{"compound": "LiO4RbZn3", "space_group": "Cm, #8", "method": "TASK", "calculated energy difference ΔEg between the smallest direct and fundamental band gaps in TASK [eV]": 0.00}